Calculated properties

We ran PBEsol on Nb (space group Im-3m) and found that its cohesive energy is 7.70 eV/atom. Measurements on Nb (Im-3m) find a cohesive energy of 733 kJ/mol (sublimation enthalpy to atoms).